Computed values

Task: estimate the r2SCAN + T-matrix and Boltzmann transport result for a Ba atom occupying a C lattice site in 3C-SiC (#216) (charge +4, no free-carrier scattering) (remark: this method missed its lab check on dopants that give free carriers; the defect's scattering is probably a little low; rough, as it's largely extrapolated to long waves).
Answer: lattice thermal conductivity (LTC) with 1 × 10^21 defects/cm^3 at T = 300 K 38.7 W/m·K

Task: estimate the r2SCAN + T-matrix and Boltzmann transport result for a Sb atom occupying a Ga lattice site in GaInZnO4 (#160) (ordered model, neutral, 1e20 defects/cm³) (remark: this method missed its lab check; the real, disordered material conducts heat much less well; rough, as an atom is too loosely held to be harmonic).
Answer: lattice thermal conductivity perpendicular to the c axis at 300 K 15.5 W/m·K and κL ∥ c at 300 K 12.0 W/m·K